DFT results

Hf2N (dihafnium nitride) (P42/mnm), pressurized to 4 GPa by DFT-r2SCAN -> a 5.280 Å, length of lattice vector c 3.223 Å, density 13.71 g/cm3, nearest-neighbor distance averaged over all atoms 2.205 Å, min. Hf–1NN distance 2.205 Å, longest Hf bond length in the first coordination shell 2.221 Å
Mo2Ru2CP3 (P3m1) by DFT-r2SCAN -> average volume per atom 13 Å3/atom
PtS2 (platinum disulphide) (P-3m1) by DFT (LDA) -> min. optical phonon freq. at Γ (imag. as negative) 294.9 cm^-1
CsGeBrI2 (Cm) by DFT-PBEsol -> average volume per atom 39 Å3/atom
Na2Li2AsBr (R3m) by DFT-PBE (remark: doubtful: the gap is so narrow that the bands may be crossed or inverted) -> calculated minimum direct energy gap 0.123 eV
WO3 (tungstia) (Cmcm), uniaxial strain ε = +3.6% along [001] by TPSS -> me* 0.31 m₀; vs experiment: unstrained WO3 (P21/c): electron mass 0.9 m_e (298 K, approximate value)
Ag2CuSn (P3m1) by PET-OMat-S (machine-learned potential) -> min. optical phonon freq. at Γ (imag. as negative) 44.40 cm^-1
LiCuCl2 (R-3m) by DFT-r2SCAN -> me* 0.40 m₀
AgAl3 (C2/m), under biaxial strain of +0.8% in the (001) plane by EAM (force field) -> strain energy 0.844 meV/atom, average in-plane normal stress (+ tensile, − compressive) 0.991 GPa
SiGe5N8 (Pm), +1.2% biaxial strain in the (001) plane by DFT (LDA) -> mh* (harmonic average over directions) 1.415 m₀
KMnAs (P4/nmm) by DFT-PBE -> average volume per atom 25 Å3/atom
Sr2SbNbO6 (Amm2) by DFT-PBE -> me* 1.75 m₀
VSnS4 (P-3m1) by PBE+D3(BJ) -> a 3.473 Å, length of lattice vector c 11.26 Å, density 4.204 g/cm3, nearest-neighbor distance averaged over all atoms 2.470 Å
MgCuP (Pnma), +4.5% shear deformation between [100] and [001] by WC -> calculated VBM–CBM gap 0.0 eV
Sb2Se2Te, two-dimensional structure by DFT-PBE -> min. optical phonon freq. at Γ (imag. as negative) 43.84 cm^-1
Ta3Nb3V2N8 (P3m1), under biaxial strain of -0.8% in the (0001) plane by MACE-MPA-0 (machine-learned potential) -> average volume per atom 10 Å3/atom
LaNi4Zn (P-6m2) by MACE-MPA-0 (machine-learned potential) -> E_form -0.3 eV/atom
Ce3GaBr3 (Pm-3m) by DFT-PBE -> D(E) averaged from about 0.2 eV below to about 0.2 eV above EF 3.784 states/eV per atom, spin polarization ratio near the Fermi energy 91.42 %, largest single-site spin moment (m_max) 0.986 Bohr magnetons
Pt3Ni3Al2 (Pmmm), +1.6% biaxial strain in the (001) plane by PET-OMat-S (machine-learned potential) -> average volume per atom 13 Å3/atom
Cd2Zn3S5 (R3m), -2% biaxial strain in the (11-20) plane by mBJ -> mh* (harmonic average over directions) 0.729 m₀
FePt (iron platinum) (Imm2), +1.8% shear deformation between [100] and [010] by DFT-PBEsol -> calculated VBM–CBM gap 0.0 eV; vs experiment: unstrained FePt (P4/mmm): band gap 0 eV (metallic, no gap)
RuCoNiSi6 (P3m1), uniaxial strain ε = +2% along [11-20] by PET-OMat-S (machine-learned potential) -> strain energy 1.691 meV/atom, uniaxial normal stress (compression negative) 2.104 GPa
WTiO4 (Pmn21), +2.4% shear deformation between [010] and [001] by DFT-PBE -> nearest-neighbor distance averaged over all atoms 1.949 Å, min. O–1NN distance 1.894 Å, longest O bond length in the first coordination shell 2.150 Å
Al2AsSb (R3m) by DFT-PBEsol -> E_form -0.2 eV/atom